DFT results

| Compound | Symmetry | Case | Method | Largest spin moment on one atom [μB] |
|---|---|---|---|---|
| HgCdS2 | Cm | neutral Hg vacancy (site 2 of 3), 36-atom cell | DFT-LDA | 0.000 |